Mo3S4 (R-3) by r2SCAN → cell parameter a 9.238 Å, unit-cell parameter c 10.98 Å; vs experiment: a = 9.2, c = 10.88 Å (α)